{"formula": "non-crystalline In–Ga–Zn oxide with [In]:[Ga]:[Zn] = 2:1:3", "case": "Zn atom (neighbours O at 1.88, 2.00 and 2.08 Å; H at 1.62 Å; nearest metal In at 2.82 Å; 1.62 Å from the defect) at interstitial H (charge -1; as H on metal; nearest metals Zn at 1.6 Å, In at 1.9 Å, Zn at 2.4 Å, Zn at 2.5 Å and Ga at 2.9 Å)", "xc": "r2SCAN ΔSCF", "remark": "not checked against measurements; a learned potential made the glass; usually not the lowest form at this charge; without the cell's charged background, about 0.2 eV higher per unit of positive charge", "core-electron binding energy shift ΔCEBE of Zn 2p from the Zn mean in the defect-free film [eV]": 0.39}
{"formula": "amorphous In-Zn mixed oxide with a molar In-to-Zn ratio of 1:2", "case": "Zn atom (with a share of the trapped electrons; neighbours O at 1.94, 1.97 and 2.07 Å; nearest metal Zn at 2.51 Å; 1.54 Å from the defect) at an O vacancy (charge 0; the missing O was bonded to 2 In and 2 Zn; nearest metals Zn at 1.5 Å, Zn at 1.6 Å, In at 2.3 Å, In at 2.6 Å and Zn at 2.9 Å)", "xc": "HSE06 ΔSCF on r2SCAN geometries", "remark": "not checked against measurements; a learned potential made the glass", "core-electron binding energy shift ΔCEBE of Zn 2p from the Zn mean in the defect-free film [eV]": 0.21}
{"formula": "amorphous Ga-Zn mixed oxide with a molar Ga-to-Zn ratio of 2:1", "case": "metal with a share of the trapped electrons at interstitial H (charge -1; with two electrons trapped on metals)", "xc": "LAK ΔSCF on r2SCAN geometries", "remark": "not checked against measurements; a learned potential made the glass; without the cell's charged background, about 0.2 eV higher per unit of positive charge; some sites may ionize in a larger cell; some sites aren't minima in HSE06; most sites include a lasting rearrangement of the glass", "Zn 2p ⟨ΔEb⟩ over 21 Zn sites (zero at the mean Zn binding energy of the film without defects) [eV]": -0.30, "Zn 2p binding energy minus its mean value in the defect-free film (minimum over 21 Zn sites) [eV]": -0.99, "Zn 2p chemical shift with respect to the average Zn 2p binding energy in the defect-free film, highest of 21 sites where that atom is zinc [eV]": 0.31, "mean Zn 2p core-level binding-energy shift over the 3 sites bonded to 2 O (relative to the Zn mean in the defect-free film) [eV]": -0.16, "mean Zn 2p core-level binding-energy shift over the 18 sites bonded to 3 O (relative to the Zn mean in the defect-free film) [eV]": -0.32}
{"formula": "non-crystalline In–Ga–Zn oxide with [In]:[Ga]:[Zn] = 3:1:1", "case": "random atom, in the absence of defects", "xc": "HSE06 ΔSCF on r2SCAN geometries", "remark": "not checked against measurements; a learned potential made the glass", "lowest Zn 2p core-level shift among 16 sites, relative to the mean Zn 2p binding energy of the defect-free film [eV]": -0.33, "Zn 2p BE shift vs. the defect-free film's Zn mean (highest of 16 sites) [eV]": 0.88, "Zn 2p XPS BE shift variability between sites (1 SD, n = 16) [eV]": 0.33, "mean Zn 2p core-level binding-energy shift over the 9 sites bonded to 4 O (relative to the Zn mean in the defect-free film) [eV]": 0.02, "mean Zn 2p core-level binding-energy shift over the 5 sites bonded to 5 O (relative to the Zn mean in the defect-free film) [eV]": -0.02}